Simulation summary

We ran DFT-r2SCAN on a Zn atom (bonded to 4 O; 3.55 Å from the defect) at an O vacancy holding one H (charge +1; as H on metal; the missing O was bonded to 1 Ga and 2 Zn; nearest metals Zn at 1.8 Å, Zn at 2.6 Å, Ga at 3.5 Å, Zn at 3.6 Å and Zn at 3.6 Å) in amorphous InGaZnO₄ (remark: such values missed their lab check; a learned potential made the glass; includes a lasting rearrangement of the glass) and found that its C_Q(⁶⁷Zn) is 36.9 MHz and its EFG tensor asymmetry is 0.50.